Computed values

Mo thermal ALD on Mo(110) with Mo(CO)6 as the precursor and HCHO as the co-reactant (doses: 10 Pa for 2 s then 100 Pa for 10 s, with 5 s purges) was studied in a mean-field microkinetic model on optB88-vdW//rev-vdW-DF2 (worse than guessing on published processes) (remark: this model missed its lab check; the model has no sink for the precursor's carbon, so any that stays limits growth; saturation is unsure, as dense layers rebuild the surface; unlimited, CVD-like growth from an endless supply of gas, with solid C favoured; not yet steady), where its net number of Mo atoms deposited per unit area per cycle at 400 °C equals 1900 atoms/nm². thermal ALD of MoSi2 on Si-terminated hexagonal MoSi2(10-11) from MoH2Cp2, then SiH3N(CH3)2 (doses: 10 Pa for 2 s then 100 Pa for 10 s, with 5 s purges) was studied in a mean-field microkinetic model on rev-vdW-DF2 (worse than guessing on published processes) (remark: this model missed its lab check; growth from the precursor alone may be false; the model has no sink for the precursor's carbon, so any that stays limits growth; saturation is unsure, as dense layers rebuild the surface; no growth of MoSi2; that may be false, as this functional puts deposition too far uphill), where its net number of Mo atoms deposited per unit area per cycle at 100 °C equals 0.00 atoms/nm² and its net number of Si atoms deposited per unit area per cycle at 100 °C equals 0.00 atoms/nm².